Calculated properties

## low-density a-InGaZnO4 (ρ = 5.53 g/cm³), In atom (bonded to 5 O and 1 H; to 5 O without the defect; 2.11 Å from the defect) at an O vacancy holding two H (charge 0; as two H on metals; the missing O was bonded to 3 In and 1 Ga; nearest metals Ga at 1.9 Å, In at 2.3 Å, In at 2.4 Å, In at 2.8 Å and In at 3.6 Å)
LAK on r2SCAN geometries results
remark: such values missed their lab check, which had only other elements; a learned potential made the glass; includes a lasting rearrangement of the glass
quadrupole coupling C_Q of ¹¹⁵In: 271 MHz

## amorphous oxide with a metal composition of In:Ga:Zn = 2:1:3, In atom (bonded to 6 O; 2.73 Å from the defect) at interstitial H (charge -1; as a hydroxyl; nearest metals Zn at 2.4 Å, Zn at 2.5 Å, In at 2.6 Å, In at 2.6 Å and In at 2.7 Å)
LAK on r2SCAN geometries results
remark: such values missed their lab check, which had only other elements; a learned potential made the glass; metals trap two of the electrons, and in HSE06 such forms are almost never as stable as charge +1; includes a lasting rearrangement of the glass
quadrupole coupling C_Q of ¹¹⁵In: 189 MHz

## amorphous oxide with a metal composition of In:Ga:Zn = 4:1:1, In atom (with a share of the trapped electrons; neighbours O at 2.25, 2.25, 2.30 and 2.39 Å; nearest metal In at 3.01 Å; 3.86 Å from the defect) at interstitial H (charge -1; as a hydroxyl; nearest metals Ga at 2.5 Å, Zn at 2.7 Å, In at 2.7 Å, Zn at 3.1 Å and In at 3.2 Å)
r²SCAN results
remark: such values missed their lab check, which had only other elements; a learned potential made the glass; it may ionize in a larger cell; metals trap two of the electrons, and in HSE06 such forms are almost never as stable as charge +1
quadrupole coupling C_Q of ¹¹⁵In: 175 MHz
field-gradient asymmetry η: 0.77

## amorphous oxide with a metal composition of In:Ga:Zn = 3:1:1, In atom (bonded to 6 O at 2.06 to 2.30 Å), quenched sample no. 2, free of defects
HSE06 on r2SCAN geometries results
remark: such values missed their lab check, which had only other elements; a learned potential made the glass; the sign means little, as η is near 1
quadrupole coupling C_Q of ¹¹⁵In: 206 MHz

## In2O3 (amorphous), In atom (neighbours O at 2.06, 2.11, 2.15, 2.21, 2.21 and 2.57 Å; nearest metal In at 3.20 Å; 2.77 Å from the defect) at interstitial H (charge +1; as a hydroxyl; nearest metals In at 2.6 Å, In at 2.6 Å, In at 2.8 Å, In at 2.8 Å and In at 3.5 Å)
r²SCAN results
remark: such values missed their lab check, which had only other elements; a learned potential made the glass; the sign means little, as η is near 1
quadrupole coupling C_Q of ¹¹⁵In: 192 MHz
field-gradient asymmetry η: 0.96

## In-Zn-O in the amorphous phase (In:Zn at. ratio 1:1), In atom (bonded to 6 O; 2.78 Å from the defect) at an O vacancy holding one H (charge +1; as H on metal; the missing O was bonded to 4 In; nearest metals In at 2.1 Å, In at 2.2 Å, In at 2.8 Å, Zn at 3.2 Å and In at 3.2 Å)
HSE06 on r2SCAN geometries results
remark: such values missed their lab check, which had only other elements; a learned potential made the glass; includes a lasting rearrangement of the glass
quadrupole coupling C_Q of ¹¹⁵In: -267 MHz

## amorphous In-Ga-Zn oxide (In:Ga:Zn = 2:1:1), In atom (bonded to 6 O at 2.04 to 2.34 Å), defect-free, quenched sample 4
r2SCAN with semicore states results
remark: such values missed their lab check, which had only other elements; a learned potential made the glass; the sign means little, as η is near 1
quadrupole coupling C_Q of ¹¹⁵In: 169 MHz

## amorphous oxide with a metal composition of In:Ga:Zn = 10:1:1, In atom (bonded to 4 O; 3.13 Å from the defect) at interstitial H (charge -1; as H on metal; nearest metals In at 1.8 Å, In at 2.7 Å, In at 2.7 Å, In at 3.1 Å and In at 3.1 Å)
LAK on r2SCAN geometries results
remark: such values missed their lab check, which had only other elements; a learned potential made the glass; usually not the lowest form at this charge
quadrupole coupling C_Q of ¹¹⁵In: 267 MHz

## amorphous oxide with a metal composition of In:Ga:Zn = 4:2:3, In atom (bonded to 5 O; 3.77 Å from the defect) at an O vacancy holding two H (charge 0; as two H on metals; the missing O was bonded to 3 In; nearest metals In at 1.9 Å, In at 2.2 Å, In at 2.3 Å, Zn at 2.9 Å and Zn at 3.2 Å)
r²SCAN results
remark: such values missed their lab check, which had only other elements; a learned potential made the glass
quadrupole coupling C_Q of ¹¹⁵In: -228 MHz
field-gradient asymmetry η: 0.30

## In-Zn-O in the amorphous phase (In:Zn at. ratio 5:1), In atom (bonded to 5 O; 2.51 Å from the defect) at interstitial H (charge +1; as a hydroxyl; nearest metals In at 2.4 Å, In at 2.5 Å, In at 2.6 Å, In at 2.8 Å and In at 3.3 Å)
r²SCAN results
remark: such values missed their lab check, which had only other elements; a learned potential made the glass
quadrupole coupling C_Q of ¹¹⁵In: 137 MHz
field-gradient asymmetry η: 0.82

## amorphous oxide with a metal composition of In:Ga:Zn = 2:2:1, In atom (bonded to 5 O and 1 H; to 6 O without the defect; 1.98 Å from the defect) at interstitial H (charge -1; as H on metal; nearest metals In at 1.9 Å, In at 2.0 Å, Ga at 2.8 Å, Ga at 3.0 Å and In at 3.3 Å)
HSE06 on r2SCAN geometries results
remark: such values missed their lab check, which had only other elements; a learned potential made the glass; usually not the lowest form at this charge
quadrupole coupling C_Q of ¹¹⁵In: 265 MHz

## In-Zn-O in the amorphous phase (In:Zn at. ratio 1:5), In atom (bonded to 4 O; to 5 O without the defect; 2.13 Å from the defect) at an O vacancy (charge +2; the missing O was bonded to 3 In; nearest metals In at 2.1 Å, In at 2.3 Å, In at 2.9 Å, Zn at 2.9 Å and Zn at 3.1 Å)
r²SCAN results
remark: such values missed their lab check, which had only other elements; a learned potential made the glass; includes a lasting rearrangement of the glass
quadrupole coupling C_Q of ¹¹⁵In: -277 MHz
field-gradient asymmetry η: 0.54

## amorphous oxide with a metal composition of In:Ga:Zn = 3:1:2, In atom (bonded to 6 O; 2.72 Å from the defect) at interstitial H (charge +1; as a hydroxyl; nearest metals Zn at 2.5 Å, In at 2.7 Å, Ga at 2.8 Å, Ga at 3.0 Å and In at 3.1 Å)
HSE06 on r2SCAN geometries results
remark: such values missed their lab check, which had only other elements; a learned potential made the glass; the structure isn't a minimum in HSE06
quadrupole coupling C_Q of ¹¹⁵In: 166 MHz

## amorphous In-Ga-Zn oxide (In:Ga:Zn = 5:1:6), In atom (bonded to 6 O; 2.87 Å from the defect) at interstitial H (charge -1; as H on metal; nearest metals Zn at 1.7 Å, Zn at 1.7 Å, Zn at 1.8 Å, In at 2.9 Å and Zn at 3.3 Å)
LAK on r2SCAN geometries results
remark: such values missed their lab check, which had only other elements; a learned potential made the glass; usually not the lowest form at this charge; includes a lasting rearrangement of the glass
quadrupole coupling C_Q of ¹¹⁵In: 191 MHz

## In-Ga-O in the amorphous phase (In:Ga at. ratio 2:1), In atom (bonded to 6 O at 2.08 to 2.27 Å), quenched sample no. 1, free of defects
HSE06 on r2SCAN geometries results
remark: such values missed their lab check, which had only other elements; a learned potential made the glass; the sign means little, as η is near 1
quadrupole coupling C_Q of ¹¹⁵In: 196 MHz

## amorphous In-Ga oxide (In:Ga = 3:1), In atom (bonded to 6 O; to 5 O without the defect; 2.81 Å from the defect) at interstitial H (charge +1; as a hydroxyl; nearest metals In at 2.6 Å, In at 2.7 Å, In at 2.8 Å, In at 2.9 Å and In at 3.0 Å)
HSE06 on r2SCAN geometries results
remark: such values missed their lab check, which had only other elements; a learned potential made the glass; includes a lasting rearrangement of the glass
quadrupole coupling C_Q of ¹¹⁵In: -262 MHz